Nb2VO5 (Cc) by r2SCAN+U -> V/N 11 Å^3/atom
ordered MgSe<sub>0.6</sub>S<sub>0.4</sub> (#194) by r2SCAN+rVV10 -> V/N 19 Å^3/atom
FeCN3H6Se2 (P-1) by derived from the RPA on the spins' coupling (on r2SCAN+U's orbitals) -> RPA stabilization energy of the lowest antiferro- or ferrimagnetic order over FM 526 meV per magnetic atom
In<sub>2</sub>O<sub>5</sub>Si (#14) by r²SCAN -> ΔH<sub>f</sub> -2.3 eV per atom